First-principles data

crystal	space group	method	result
Cu9Zr2Y	R-3m	DFT-r2SCAN	mean Bader charge (Y) 1.73 e; mean Bader charge (Zr) 1.26 e; mean Bader charge (Cu) -0.47 e
Sc6As2S	C2/m	DFT-r2SCAN	mean Bader charge (Sc) 1.02 e; mean Bader charge (As) -2.16 e; mean Bader charge (S) -1.81 e
In3PdCa	Pnma	DFT-r2SCAN	mean Bader charge (Ca) 1.38 e; mean Bader charge (Pd) -1.04 e; mean Bader charge (In) -0.11 e
Pt3NaO4	Pm-3n	DFT-r2SCAN	mean Bader charge (Na) 0.88 e; mean Bader charge (Pt) 1.00 e; mean Bader charge (O) -0.97 e
Pt3MnCa2Si4	P-4m2	DFT-r2SCAN	mean Bader charge (Ca) 1.42 e; mean Bader charge (Mn) 0.54 e; mean Bader charge (Pt) -1.92 e; mean Bader charge (Si) 0.60 e
Ga2SrGe2	P-3m1	DFT-r2SCAN	mean Bader charge (Sr) 1.38 e; mean Bader charge (Ga) 0.30 e; mean Bader charge (Ge) -0.99 e
C15H18N2O5	P-1	r2SCAN+rVV10	mean Bader charge (C) 0.25 e; mean Bader charge (H) 0.28 e; mean Bader charge (O) -1.25 e; mean Bader charge (N) -1.32 e
AlCaSr2O4F	Fmmm	DFT-r2SCAN	mean Bader charge (Sr) 1.61 e; mean Bader charge (Ca) 1.59 e; mean Bader charge (Al) 2.53 e; mean Bader charge (O) -1.62 e; mean Bader charge (F) -0.87 e
C8H12ClN3O	P-1	r2SCAN+rVV10	mean Bader charge (C) 0.38 e; mean Bader charge (H) 0.24 e; mean Bader charge (O) -1.17 e; mean Bader charge (N) -1.32 e; mean Bader charge (Cl) -0.77 e
Rh5Ni5Fe2	C2/m	DFT-r2SCAN	mean Bader charge (Fe) 0.61 e; mean Bader charge (Ni) 0.09 e; mean Bader charge (Rh) -0.34 e
K2Sr3Mn2P6O21	P2_1	r2SCAN+U	mean Bader charge (K) 0.89 e; mean Bader charge (Sr) 1.71 e; mean Bader charge (Mn) 1.59 e; mean Bader charge (P) 3.86 e; mean Bader charge (O) -1.58 e
C22H32CdN12O10	P-1	r2SCAN+rVV10	mean Bader charge (Cd) 1.45 e; mean Bader charge (C) 0.59 e; mean Bader charge (O) -1.26 e; mean Bader charge (N) -0.92 e; mean Bader charge (H) 0.29 e
ScPt2Sn	Cmcm	DFT-r2SCAN	mean Bader charge (Sc) 1.71 e; mean Bader charge (Pt) -1.19 e; mean Bader charge (Sn) 0.66 e
Pt3LaSi	P4mm	DFT-r2SCAN	mean Bader charge (La) 1.72 e; mean Bader charge (Pt) -1.08 e; mean Bader charge (Si) 1.51 e
Al3Cu2Sr	Cmcm	DFT-r2SCAN	mean Bader charge (Sr) 1.28 e; mean Bader charge (Cu) -1.52 e; mean Bader charge (Al) 0.58 e
AgK2P	Cmcm	r2SCAN+rVV10	mean Bader charge (K) 0.75 e; mean Bader charge (Ag) -0.22 e; mean Bader charge (P) -1.27 e
Mg9In2Sn	P4/mmm	DFT-r2SCAN	mean Bader charge (Mg) 1.15 e; mean Bader charge (In) -3.49 e; mean Bader charge (Sn) -3.41 e
TiInS2	C2/m	DFT-r2SCAN	mean Bader charge (In) 0.44 e; mean Bader charge (Ti) 1.78 e; mean Bader charge (S) -1.11 e
NbLiO3	Amm2	DFT-r2SCAN	mean Bader charge (Li) 0.92 e; mean Bader charge (Nb) 2.87 e; mean Bader charge (O) -1.26 e
Y3FeSe	P21/m	DFT-r2SCAN	mean Bader charge (Y) 1.17 e; mean Bader charge (Fe) -1.72 e; mean Bader charge (Se) -1.60 e
Rh3FeLa2As4	P-4m2	DFT-r2SCAN	mean Bader charge (La) 1.59 e; mean Bader charge (Fe) 0.45 e; mean Bader charge (Rh) -0.57 e; mean Bader charge (As) -0.48 e
AlAu6Ag12	R-3	DFT-r2SCAN	mean Bader charge (Ag) 0.10 e; mean Bader charge (Au) -0.49 e; mean Bader charge (Al) 1.70 e
Au5CuGe	C2/c	DFT-r2SCAN	mean Bader charge (Cu) 0.33 e; mean Bader charge (Au) -0.16 e; mean Bader charge (Ge) 0.49 e
Sn3PtSr2	Cm	DFT-r2SCAN	mean Bader charge (Sr) 1.35 e; mean Bader charge (Pt) -1.49 e; mean Bader charge (Sn) -0.40 e
Al5Ag4	C2/m	DFT-r2SCAN	mean Bader charge (Ag) -0.79 e; mean Bader charge (Al) 0.63 e
Sc2GeBr2	R-3m	r2SCAN+rVV10	mean Bader charge (Sc) 1.67 e; mean Bader charge (Ge) -1.88 e; mean Bader charge (Br) -0.73 e
NpSr2Cs2S6	C2/m	r2SCAN+rVV10	mean Bader charge (Cs) 0.82 e; mean Bader charge (Sr) 1.52 e; mean Bader charge (Np) 2.04 e; mean Bader charge (S) -1.12 e
SrCuScSe3	Cmcm	DFT-r2SCAN	mean Bader charge (Sr) 1.53 e; mean Bader charge (Cu) 0.31 e; mean Bader charge (Sc) 1.80 e; mean Bader charge (Se) -1.21 e
Ir2CaSi2	I4/mmm	DFT-r2SCAN	mean Bader charge (Ca) 1.42 e; mean Bader charge (Ir) -1.57 e; mean Bader charge (Si) 0.86 e
Sn4Cu4Nd3	Immm	DFT-r2SCAN	mean Bader charge (Nd) 1.45 e; mean Bader charge (Cu) -0.33 e; mean Bader charge (Sn) -0.76 e
Zr3Sr4O10	Pbca	DFT-r2SCAN	mean Bader charge (Sr) 1.60 e; mean Bader charge (Zr) 2.64 e; mean Bader charge (O) -1.43 e
CoAgF3	P-1	r2SCAN+U	mean Bader charge (Ag) 0.79 e; mean Bader charge (Co) 1.54 e; mean Bader charge (F) -0.77 e